DFT results

Compound	Symmetry	Method	net magnetization [Bohr magnetons per atom]
KMoO2N	Pbcm	r2SCAN+rVV10	0.00
GaLaNi$_{4}$	P$\bar{6}$m2	r2SCAN	0.00